Calculations on tin incorporated on the bismuth sublattice in rhombohedral CsLiTlBi (R3m, #160) (1/8 substitution) with DFT (PBEsol) yield a substitution energy E_sub of 0.72 eV.